First-principles data

## NbSi4C5 [P3m1], neutral Li interstitial, 70-atom cell, from the pure elements
MACE-MPA-0 (machine-learned potential) results
defect formation enthalpy ΔH<sub>f</sub>: 0.95 eV

## CaLa2CSn [P4/mmm], neutral N interstitial, 30-atom cell, from the pure elements
DFT (r2SCAN) results
defect formation enthalpy ΔH<sub>f</sub>: -0.51 eV